Computed values

compound & symmetry & system & theory & volume [Å³ per atom] \\
\hline
ordered Co$_2$Hf$_{0.5}$Zr$_{0.5}$Si$_2$ & C2/m & -0.75% biaxial strain in the (100) plane & GGA-PBE & 13.3 \\
WTa$_2$S$_6$ & Cm & +0.75% biaxial strain in the (001) plane & PBE+D3(BJ) & 18.4 \\